Simulation summary

(112̄0)-oriented hcp Rh surface (space group P6₃/mmc), 8.2 Å film by rev-vdW-DF2 (remark: doubtful: it includes the strain energy of another functional's geometry) → surface energy 2.77 J/m2
(112̄0)-oriented CuPt-ordered In₀.₅Ga₀.₅P surface (space group R3m), 4.0 Å film by PBE+D3(BJ) (remark: doubtful: it includes the strain energy of another functional's geometry) → surface energy 0.76 J/m2
(101̄0)-oriented Zr₂AlN MAX phase surface, 5.6 Å film by PBEsol → surface energy 2.17 J/m2
CrCS (space group Pmn21), (100) surface, 4.3 Å film by LDA (remark: doubtful: the cell's symmetry or starting geometry may have kept it from a lower structure) → surface energy 1.35 J/m2
(110)-oriented chalcopyrite CuInSe₂ surface, 6.2 Å film by r²SCAN (remark: doubtful: it includes the strain energy of another functional's geometry) → surface energy 0.40 J/m2
(111)-oriented cubic SrF₂ surface (space group Fm3̄m), 13.3 Å film by PBEsol → surface energy 0.38 J/m2; vs observed: surface energy 0.356 J/m² (single crystal, (111) face, cleavage)
wurtzite InN (space group P63mc), (11-20) surface, 3.6 Å film by PBE → surface energy 1.06 J/m2
(010)-oriented ordered Ga₀.₅Al₀.₅N surface (space group Pmc2₁), 11.0 Å film by MACE-MPA-0 (machine-learned potential) → surface energy 1.56 J/m2
Pd-Pb compound PdPb₂ (space group I4/mcm), (101) facet, 6.7 Å film by PET-OMAD-S (machine-learned potential) → surface energy 0.57 J/m2
(111)-oriented L12 AuCu₃ surface (space group Pm3̄m), 8.6 Å film by EAM (force field) → surface energy 1.37 J/m2
Ca2WN2 (space group C2/m), (010) surface, 5.2 Å film by PET-MAD-S 1.6 (machine-learned potential) → surface energy 0.92 J/m2
Ag (space group Fm-3m), (110) surface, 5.7 Å film by LDA → surface energy 1.37 J/m2; vs observed: Ag (Fm-3m): mean surface energy 1.12 J/m² (solid at melting point)